Computed values

r²SCAN-D4//ωB97X-D3(BJ) run on dipolar dissociation (DD) channel e⁻ + SiH3Cl → H⁻ + [SiH2Cl]⁺ + e⁻ (gas phase) (remark: not checked against measurements) finished: E_th (thermochemical, 0 K) = 11.06 eV
B2GP-PLYP-D3(BJ)//ωB97X-D3(BJ) run on dissociative attachment process e + SeO2(OH)2 → O⁻ + SeO(OH)2 in the gas phase (remark: not checked against measurements) finished: E_th (thermochemical, 0 K) = 1.03 eV